Calculated properties

crystal, method, remark, result
As₆Sb₅₀Te₂₀Se₂₄ glass, r2SCAN+rVV10, a learned potential made the glass, mass density ρm 5.732 g/cm^3; tensile modulus 25.0 GPa; mean coordination number ⟨r⟩ 2.69; average nearest-neighbor bond length 2.783 Å; ΔE_form -0.0350 eV/atom
(Ta₂O₅)₀.₃₄₂(TiO₂)₀.₃₃₆(HfO₂)₀.₃₂₂ glass, r²SCAN, a learned potential made the glass, static relative permittivity 21.5
Ge₂₇As₅Te₆₈ glass, r2SCAN with HSE06's shift, a learned potential made the glass, refractive index n at λ = 1550 nm 4.536
Si₁₂As₁₇Sb₂₇Se₄₄ glass, r²SCAN, a learned potential made the glass, static relative permittivity 15.8
amorphous In60W20Ga11Al9 oxide, r2SCAN+rVV10, a learned potential made the glass, mass density ρm 6.560 g/cm^3; tensile modulus 94.0 GPa; average coordination number of the cations 5.32; average nearest-neighbor bond length 2.039 Å; ΔE_form -2.06 eV/atom
amorphous Al56Hf22Zr22 oxynitride with 11% N, r²SCAN, a learned potential made the glass, static relative permittivity 14.3
(SnO₂)₀.₄₄₇(In₂O₃)₀.₁₇₆(ZnO)₀.₂₉₄(WO₃)₀.₀₈₂ glass, r2SCAN with HSE06's shift, a learned potential made the glass, calculated Tauc gap 2.57 eV; refractive index n at λ = 633 nm 2.079
(Ta₂O₅)₀.₃₇₃(Lu₂O₃)₀.₂₁₄(HfO₂)₀.₄₁₃ glass, r²SCAN, a learned potential made the glass, static relative permittivity 18.0
Si₀.₇₈Zr₀.₂₂O₁.₄₃N₀.₃₈ glass, r²SCAN, a learned potential made the glass, static relative permittivity 7.79
(SiO₂)₀.₇₅₅(GeO₂)₀.₁₈₁(Al₂O₃)₀.₀₆₄ glass, r²SCAN, a learned potential made the glass, static relative permittivity 4.47
amorphous Si57Al26Sr17 oxide, a learned potential, -, ρ_mass 2.778 g/cm^3; total atomic number density 69.36 atoms/nm³; average coordination number of the cations 4.547
(Ta₂O₅)₀.₄₂₉(WO₃)₀.₄₁₄(TiO₂)₀.₁₅₇ glass, r²SCAN, a learned potential made the glass, static relative permittivity 17.2
(HfO₂)₀.₆₉₇(Al₂O₃)₀.₁₂₄(SiO₂)₀.₀₉(ZrO₂)₀.₀₉ glass, r2SCAN with HSE06's shift, a learned potential made the glass, calculated Tauc gap 5.58 eV; refractive index n at λ = 633 nm 1.979
Ge₂₃P₇Se₃₉S₃₁ glass, r2SCAN with HSE06's shift, a learned potential made the glass, refractive index n at λ = 1550 nm 2.294
"Si₅₈H₄₂ glass (at.%, 1.839 g/cm3)", r²SCAN, a learned potential made the glass, static relative permittivity 9.15
(In₂O₃)₀.₃₈₉(SnO₂)₀.₆₁₁ glass, r²SCAN, a learned potential made the glass, static relative permittivity 15.1
(In₂O₃)₀.₇₃(Ga₂O₃)₀.₂₇ glass, r²SCAN, a learned potential made the glass, static relative permittivity 14.5
(Al₂O₃)₀.₄₄₉(SiO₂)₀.₃₀₄(TiO₂)₀.₂₄₆ glass, r²SCAN, a learned potential made the glass, static relative permittivity 9.14
(Al₂O₃)₀.₃₆₁(TiO₂)₀.₆₃₉ glass, r2SCAN with HSE06's shift, a learned potential made the glass, calculated Tauc gap 4.20 eV; refractive index n at λ = 633 nm 2.041
(SiO₂)₀.₈₃(P₂O₅)₀.₀₈₈(Al₂O₃)₀.₀₈₂ glass, r2SCAN+rVV10, a learned potential made the glass, mass density ρm 2.329 g/cm^3; tensile modulus 70.4 GPa; average coordination number of the cations 4.03; average nearest-neighbor bond length 1.626 Å; ΔE_form -2.88 eV/atom
non-crystalline Co₇₁Si₁₉P₁₀, r²SCAN, a learned potential made the glass, mass density ρm 7.645 g/cm^3; mean coordination number ⟨r⟩ 12.0; average nearest-neighbor bond length 2.485 Å; ΔE_form -0.172 eV/atom
amorphous W66Si34, r²SCAN, a learned potential made the glass, mass density ρm 14.46 g/cm^3; mean coordination number ⟨r⟩ 12.2; average nearest-neighbor bond length 2.782 Å; ΔE_form 0.140 eV/atom
Al₀.₆₄Zr₀.₃₆O₀.₇₃₈N₀.₆₂₈ glass, r²SCAN, a learned potential made the glass, static relative permittivity 15.8
amorphous Si61C39 at 2.637 g/cm³, r2SCAN with HSE06's shift, a learned potential made the glass; this method failed a lab check: refractive index, refractive index n at λ = 633 nm 3.307
(Al₂O₃)₀.₆₅(P₂O₅)₀.₂₄(B₂O₃)₀.₁₁ glass, r2SCAN with HSE06's shift, a learned potential made the glass, calculated Tauc gap 6.57 eV; refractive index n at λ = 633 nm 1.579
(Al₂O₃)₀.₆₆₇(MgO)₀.₂₃₃(ZrO₂)₀.₁ glass, r2SCAN with HSE06's shift, a learned potential made the glass, calculated Tauc gap 5.65 eV; refractive index n at λ = 633 nm 1.714
amorphous Ge29Al21Te50 oxide, r2SCAN with HSE06's shift, a learned potential made the glass, calculated Tauc gap 4.11 eV; refractive index n at λ = 633 nm 1.923
amorphous Al75Sc25 oxide, r²SCAN, a learned potential made the glass, static relative permittivity 11.7
Si₀.₈₆Ca₀.₁₄O₁.₄₂₃N₀.₂₉₁ glass, r2SCAN with HSE06's shift, a learned potential made the glass, calculated Tauc gap 5.63 eV; refractive index n at λ = 633 nm 1.601
amorphous Ga30Ge10Te44Se16, r2SCAN with HSE06's shift, "a learned potential made the glass; this method failed a lab check: Tauc gap, between like materials", calculated Tauc gap 1.03 eV
(In₂O₃)₀.₂₇₉(SnO₂)₀.₅₂₉(Ga₂O₃)₀.₁₃₂(Al₂O₃)₀.₀₅₉ glass, r²SCAN, a learned potential made the glass, static relative permittivity 14.7
(SiO₂)₀.₆₆₇(Y₂O₃)₀.₁₆(B₂O₃)₀.₁₂(Al₂O₃)₀.₀₅₃ glass, r²SCAN, a learned potential made the glass, static relative permittivity 7.04